monoclinic NaSbS₂(010) (C2/c) by r2SCAN+rVV10 -> ionization energy 4.68 eV